First-principles data

compound	space group	case	theory	electronic density of states near the Fermi level (within about 0.2 eV) [states/eV per atom]
Cu1 Ni1 Y1 Zn1(11-20) slab	R3m	t_film = 8.3 Å	DFT-PBEsol	0.602